First-principles data

1. Nb2CrPt9 in P4/mmm, neutral Pt vacancy (site 3 of 4), 24-atom cell, from the pure elements: PET-OMat-S (machine-learned potential) formation energy 2.10 eV